| formula | case | method | nearest surface Ru distance from adsorbate B [Å] | nearest surface Ru distance from adsorbate H [Å] | maximum B-H bond length within the adsorbate [Å] |
|---|---|---|---|---|---|
| BH3* on Cl-precovered Ru(0001), 6.9 Cl nm⁻² | cell cross-section 1.02 nm^2 | rev-vdW-DF2 | 2.22 | 1.74 | 1.37 |